Simulation summary

[PBEsol] BaScSe2 (R-3m): B0 = 62 GPa